First-principles data

* amorphous Ga-Zn oxide (Ga:Zn = 1:1), Zn atom (bonded to 4 O at 1.87 to 2.21 Å), defect-free, quenched sample 7: LAK on r2SCAN geometries (remark: such values missed their lab check; a learned potential made the glass) electric quadrupole interaction constant C_Q(⁶⁷Zn) 34.4 MHz
* amorphous Ga-Zn oxide (Ga:Zn = 1:2), Zn atom (bonded to 3 O and 1 H; to 4 O without the defect; 1.68 Å from the defect) at interstitial H (charge -1; as H on metal; nearest metals Zn at 1.6 Å, Zn at 1.7 Å, Zn at 2.9 Å, Zn at 3.1 Å and Ga at 3.2 Å): HSE06 on r2SCAN geometries (remark: such values missed their lab check; a learned potential made the glass; usually not the lowest form at this charge) electric quadrupole interaction constant C_Q(⁶⁷Zn) -15.2 MHz
* amorphous indium-zinc oxide (1:5 In:Zn), Zn atom (bonded to 4 O; 2.62 Å from the defect) at interstitial H (charge +1; as a hydroxyl; nearest metals Zn at 2.4 Å, Zn at 2.4 Å, Zn at 2.6 Å, Zn at 2.6 Å and In at 2.7 Å): r2SCAN (remark: such values missed their lab check; a learned potential made the glass) electric quadrupole interaction constant C_Q(⁶⁷Zn) 16.8 MHz, electric-field-gradient (EFG) asymmetry η 0.55
* amorphous gallium-zinc oxide (1:5 Ga:Zn), Zn atom (with a share of the trapped electrons; neighbours O at 1.95, 1.97 and 2.06 Å; nearest metal Zn at 2.52 Å; 4.14 Å from the defect) at interstitial H (charge -1; as a hydroxyl; nearest metals Zn at 2.3 Å, Zn at 2.4 Å, Zn at 2.6 Å, Ga at 2.6 Å and Zn at 2.6 Å): HSE06 on r2SCAN geometries (remark: such values missed their lab check; a learned potential made the glass; metals trap two of the electrons, and in HSE06 such forms are almost never as stable as charge +1; includes a lasting rearrangement of the glass) electric quadrupole interaction constant C_Q(⁶⁷Zn) 16.3 MHz, electric-field-gradient (EFG) asymmetry η 0.77
* amorphous indium-zinc oxide (1:2 In:Zn), Zn atom (bonded to 4 O; 3.64 Å from the defect) at interstitial H (charge +1; as a hydroxyl; nearest metals Zn at 2.4 Å, Zn at 2.5 Å, Zn at 2.6 Å, Zn at 2.7 Å and In at 2.7 Å): LAK on r2SCAN geometries (remark: such values missed their lab check; a learned potential made the glass) electric quadrupole interaction constant C_Q(⁶⁷Zn) 23.2 MHz